Computed values

Within PBEsol+DMFT, a Re atom occupying a Mo lattice site (Re_Mo) in D019 Co3Mo (x_Re = 25%) is found to have a max. long-lived d moment (PM state) of 0.237 Bohr magnetons and a highest instantaneous on-site magnetic moment of the d electrons of 1.765 Bohr magnetons.